DFT results

We ran HSE06 hybrid DFT on a Ga atom (bonded to 1 O at 1.89 Å and 3 N at 1.94 to 1.97 Å; 0.8 Å into the GaN from the interface at the Ga face (0001) of GaN) in a stack of HfO₂ film on the GaN(0001) substrate (remark: one small model of the interface) and found that its intrinsic-atomic-orbital (IAO) charge of Ga (ground state) is 0.92 e.